{"compound": "BiOPb4Sb", "space_group": "#107", "method": "HSE", "density of states within about 0.2 eV of the Fermi level [states/eV per atom]": 0.153}
{"compound": "perovskite LaLuO3", "system": "-2% axial strain in the [100] direction", "method": "r²SCAN", "remark": "without LO-TO splitting", "top optical phonon [cm-1]": 647}
{"compound": "cubic AsB", "method": "PBEsol on HSE06 bands + spin-orbit coupling", "electron mobility at 300 K (mean over directions) [cm²/(V s)]": 1508, "hole mobility at 300 K (mean over directions) [cm²/(V s)]": 2410}
{"compound": "AgCl6Cs2In double perovskite", "system": "in the Cs2AgBiCl6 lattice", "method": "GGA-PBEsol", "remark": "doubtful", "mean electronic relative permittivity": 3.737, "long-wavelength refractive index (mean over directions)": 1.933}
{"compound": "As2NiSrV", "space_group": "#119", "method": "MACE-MPA-0 (machine-learned potential)", "energy of formation [eV/atom]": -0.70}
{"compound": "B2Mn2Si", "space_group": "#65", "system": "-2.4% (001) biaxial strain, out-of-plane dimension fixed", "method": "WC", "density of states within about 0.2 eV of the Fermi level [states/eV per atom]": 0.474}
{"compound": "La2PdSi3", "space_group": "Pmm2", "system": "+1% biaxial strain in the (001) plane", "method": "r²SCAN", "lattice constant a [Å]": 4.254, "lattice constant b [Å]": 4.396, "lattice constant c [Å]": 7.170, "density [g/cm³]": 5.801, "mean distance to the nearest neighbour [Å]": 2.673, "shortest distance from Pd to its first shell of neighbours [Å]": 2.397}
{"compound": "AgGaY2", "space_group": "#123", "method": "GGA-PBEsol", "resistivity times mean free path, ρλ (mean over directions) [10⁻¹⁶ Ω m²]": 17.10, "resistivity times mean free path, ρλ (in the basal plane) [10⁻¹⁶ Ω m²]": 18.19, "resistivity times mean free path, ρλ (along c) [10⁻¹⁶ Ω m²]": 15.26, "Poisson's ratio (Hill average)": 0.299, "longitudinal speed of sound in a polycrystal [km/s]": 4.252, "transverse speed of sound in a polycrystal [km/s]": 2.275}
{"compound": "Hf2MoPd", "space_group": "#123", "method": "HSE", "volume [Å³/atom]": 18.2}
{"compound": "BeMg3SSeTe2", "space_group": "#8", "method": "r2SCAN+D3(BJ)", "remark": "doubtful", "hole mass (harmonic mean over directions) [m_e]": 0.616}
{"compound": "MnZn3Te4", "space_group": "P-42m", "method": "SCAN+rVV10", "net moment [μB/atom]": 0.00}
{"compound": "Rb2ZrClI3Br2", "space_group": "Cm", "method": "B3PW91", "volume [Å³/atom]": 43.2}